InAl5As2Sb4 in P3m1, Zn_{Al} (site 3 of 5), 1-in-20 replacement by HSE06 => calculated widest gap near the Fermi level 1.035 eV, calculated gap between filled and empty levels 0.000 eV
TiVO3 in P1, Pt substituting for Ti (site 3 of 4), 1 in 8 by PBEsol (remark: not the ground state; doubtful: two programs disagree under PBEsol) => net spin moment of the cell 8.988 μB
MgNiSi in I4/mmm, Ge_{Si}, 1-in-10 replacement by r2SCAN+rVV10+SOC => density of states within about 0.4 eV of the Fermi level 0.495 states/eV per atom
GeSi11 in R3, Vac_{Si}^0 (site 3 of 7), in the silicon-rich limit, using a cell of 48 atoms by PBEsol (remark: doubtful) => formation energy 3.40 eV
MoPt9In2 in P4/mmm, Vac_{Pt}^0 (site 3 of 4), 24-atom supercell by BEEF-vdW => density of states within about 0.4 eV of the Fermi level 0.653 states/eV per atom
Al3InO4 in Amm2 by r2SCAN => electron effective mass 0.94 m_e
In5Ga3As8 in P3m1, Vac_{As}^0 (next to 4 In), 32-atom supercell by r2SCAN+rVV10 (remark: doubtful) => net spin moment of the cell 0.335 μB, largest spin moment on one atom 0.025 μB
ErSnGe in Cmcm by r2SCAN+SOC => density of states within about 0.2 eV of the Fermi level 1.191 states/eV per atom, largest spin moment on one atom 2.787 μB, largest orbital moment on one atom, in size 1.076 μB
MgZn2Se2Te(100) surface in Imm2, film thickness 4.1 Å by HSE06 => ionization potential 6.49 eV
AgCuIn4 in Fmmm, Zn substituting for Cu, 1 in 4 by HSE06 (remark: doubtful: it includes the strain energy of another functional's geometry) => substitution energy 0.21 eV
TiNb2Ru4Al in R-3m, Nb_{Ti}^0, pure-element reservoirs, 32-atom supercell by SevenNet-0 (machine-learned potential) => formation energy 1.21 eV
coldwellite (Pd3Ag2S) by PET-OMAD-S (machine-learned potential) => volume 15.5 Å³/atom
TiVRhGa in F-43m by MACE-MPA-0 (machine-learned potential) => longitudinal speed of sound in a polycrystal 6.216 km/s, transverse speed of sound in a polycrystal 3.401 km/s, elastic Debye temperature 465.8 K
TaSe3 in P21/m, Mg_{Ta} (site 2 of 2), 1-in-8 replacement by r2SCAN+rVV10 => substitution energy 1.77 eV
BiSb3O2S4 in Cm by DD-r2SCANH => calculated band gap 2.18 eV
PdNiCu(110) surface in I4mm, film thickness 9.4 Å by vdW-DF-cx => density of states within about 0.2 eV of the Fermi level 1.540 states/eV per atom, spin polarisation near the Fermi level -70.93 %, largest spin moment on one atom 0.701 μB
trigonal Li2ZrF6(11-20) surface, film thickness 5.0 Å by HISS (remark: doubtful: it includes the strain energy of another functional's geometry) => surface energy 0.46 J/m2
BaCaZnP2 in Cmc21 by HSE06 => calculated band gap 1.26 eV
Sc4Se3STe2 in Cm by rVV10 => calculated band gap 0.26 eV
Cu2HgBr3I in P1, Vac_{Cu}^0 (site 1 of 2), pure-element reservoirs, 35-atom supercell by r2SCAN => formation energy 0.01 eV
Zr4O in R-3 by HSE06 => density of states within about 0.4 eV of the Fermi level 0.399 states/eV per atom
Nb2Ti3C5(100) surface in C2/m, film thickness 4.4 Å by r2SCAN+SOC => surface energy 4.07 J/m2
Li3AgCd2Ge2Se6Te2 in P1 by PET-OMat-S (machine-learned potential) => volume 27.3 Å³/atom
Pb2CdSeTe2(010) surface in Imm2, film thickness 12.4 Å by r2SCAN+SOC (remark: doubtful: it includes the strain energy of another functional's geometry) => surface energy 0.14 J/m2
Au2In(101) surface in I4/mcm, film thickness 13.6 Å by HSE06 => work function 4.57 eV
Y2PbTe4 in C2/m by PBEsol (remark: without LO-TO splitting) => highest zone-center phonon 179 cm-1
SrMnNiAs2 in I-4m2, (100) surface, 8.0 Å film by PBEsol => work function 3.89 eV
Zr2Ti4NbN7 in Immm by PBEsol => density of states within about 0.4 eV of the Fermi level 0.407 states/eV per atom
ScNiSn(100) surface in Pnma, film thickness 9.9 Å by LDA (remark: doubtful: it includes the strain energy of another functional's geometry) => surface energy 1.91 J/m2
LaY4Cu5 in P4/mmm, Lu_{Y} (site 2 of 2), 1-in-16 replacement by r2SCAN+SOC => density of states within about 0.4 eV of the Fermi level 0.687 states/eV per atom
CoAl11 in P-3m1, Ga_{Co}, 1-in-4 replacement by PBEsol => lattice constant a 2.814 Å, lattice constant c 27.33 Å, mean distance from the doped site to its 6 nearest neighbours 2.571 Å, change in volume per atom 0.802 %
Sc4RhInGa2(11-20) surface in R-3m, film thickness 7.1 Å by HSE06 => density of states within about 0.2 eV of the Fermi level 0.584 states/eV per atom